With DFT-LDA, we obtain for MoTiS$_{3}$Te (P3m1, #156) (remark: doubtful: it includes the strain energy of another functional's geometry) an E$_{form}$ of -0.98 eV per atom.